Simulation summary

amorphous gallium zinc oxide with an atomic Ga:Zn ratio of 2:1, O atom (bonded to 2 Ga and 1 Zn; 3.39 Å from the defect) at an O vacancy holding two H (charge +2; as one H on metal and a hydroxyl; the missing O was bonded to 2 Ga and 1 Zn; nearest metals Ga at 1.8 Å, Ga at 1.9 Å, Zn at 3.2 Å, Ga at 3.4 Å and Ga at 3.5 Å); r2SCAN (remark: not checked against measurements; a learned potential made the glass; without the cell's charged background, about 0.2 eV higher per unit of positive charge; with the core hole its sign may differ); ΔE_B(O 1s, initial state) with respect to the pristine-film O average: 0.00 eV; initial-state O 1s core-level binding energy shift relative to the same atom in the defect-free structure: 0.21 eV
a Si dangling bond (backed by two C and one N) with added S near the interface of nitrided SiO2 on 4H-SiC(11-20), 0.7 Å into the 4H-SiC from interface 2; r2SCAN (remark: one site in one model; a lower structure may be missing; the same calculation in HSE06 missed its lab check); 0/-1 trap level above the valence band edge of 4H-SiC: 1.04 eV
bare monoclinic WO3(001), reaction TiCl4 → TiCl3* + Cl* (dissociative adsorption), 1.08 nm² cell; transition-state theory on HSE06-D3(BJ)//r²SCAN+rVV10 (remark: r2SCAN+rVV10 missed its lab check on barriers); log10(rate/s⁻¹) per free site from the gas at 1 Torr, 300 °C: 4.4; log10(rate/s⁻¹) per free site from the gas at 1 Torr, 400 °C: 3.8; base-10 logarithm of the rate constant (s⁻¹) at 100 °C, with the adsorbed state as the initial state: 5.3; base-10 logarithm of the rate constant (s⁻¹) at 200 °C, with the adsorbed state as the initial state: 6.8; base-10 logarithm of the rate constant (s⁻¹) at 300 °C, with the adsorbed state as the initial state: 7.8; base-10 logarithm of the rate constant (s⁻¹) at 400 °C, with the adsorbed state as the initial state: 8.5
Pt (space group Fm-3m), He hopping between interstitial positions; RPBE + harmonic transition-state theory on rescaled r²SCAN geometries and vibrations (remark: not checked against measurements; run without spin, though r2SCAN would give the crystal moments; in at least one functional the barrier is too small to resolve; rough, as the barrier is comparable to kT; most of the impurity would be trapped at vacancies, so a measured diffusivity would be lower); log₁₀[D(100 °C)/(m² s⁻¹)]: -6.8; log₁₀[D(400 °C)/(m² s⁻¹)]: -6.9; log₁₀[D(800 °C)/(m² s⁻¹)]: -6.9; diffusion activation energy Q (from the slope of the Arrhenius plot at 400 °C): 0.00 eV; log10 of the diffusion pre-exponential factor D_0 (m²/s) at 400 °C: -6.9